First-principles data

VTcCl6 (space group P-31c), element: V / r2SCAN+U+V (U and V by linear response) / band gap by r2SCAN+U+V: 2.94 eV